When gaseous B(OMe)3 (name: trimethoxyborane) is calculated with binary-encounter-Bethe (BEB) theory on G0W0 levels//ωB97X-D3(BJ) (remark: not checked against measurements), the total electron impact ionisation cross-section at 100 eV is 15.6 Å², the total electron impact ionisation cross-section at 200 eV is 12.9 Å², the total electron impact ionisation cross-section at 500 eV is 7.81 Å² and the total electron impact ionisation cross-section at 1000 eV is 4.79 Å².
When N2 adsorbed on θ-TaN(0001), with a full layer of NH in the places of the next N (coverage 1.12 per nm², intact) is calculated with rev-vdW-DF2 (remark: not checked against measurements; an idealized termination), the Ead (negative values indicate attraction to the surface) is -0.10 eV.
When an In atom (bonded to 6 O; 3.56 Å from the defect) at interstitial H (charge -1; as a hydroxyl; nearest metals Zn at 2.6 Å, Zn at 2.6 Å, Zn at 2.6 Å, Ga at 2.6 Å and Zn at 2.8 Å) in non-crystalline In–Ga–Zn oxide with [In]:[Ga]:[Zn] = 1:3:6 is calculated with r²SCAN (remark: not checked against measurements; a learned potential made the glass; it may ionize in a larger cell; metals trap two of the electrons, and in HSE06 such forms are almost never as stable as charge +1; includes a lasting rearrangement of the glass; without the cell's charged background, about 0.2 eV higher per unit of positive charge; with the core hole its sign may differ), the initial-state ΔBE(In 1s) vs. the In mean in the defect-free film is -0.30 eV and the initial-state chemical shift of the In 1s XPS binding energy from the same atom's defect-free value is -0.04 eV.
When the reaction Ir(EtCp)(cod)* → Ir(EtCp)* + cod* on Ir(111) precovered with 3.7 NH per nm² (1.61 nm² cell, cod: 1,5-cyclooctadiene) is calculated with rev-vdW-DF2 (remark: this method missed its lab check on clean surfaces' barriers; the layer has a lower arrangement that the search missed; the search may have missed a lower arrangement of the layer; only an estimate, as no saddle converged; DFT didn't follow the whole path), the energy barrier for the surface reaction from the adsorbed initial state is 2.20 eV and the TS energy vs. gas-phase reactant is 1.07 eV.